| Formula | System | Method | Remark | Stable charge state q for EF anywhere in the GaAs band gap [e] |
|---|---|---|---|---|
| oxygen vacancy with N added, close to the interface between Al2O3 and Ga-terminated GaAs(001) | 0.1 Å into the amorphous Al2O3 from interface 1, the upper cation-terminated (001) face of GaAs against Al2O3 | TASK | one site in one model; shallow levels aren't counted | -1 |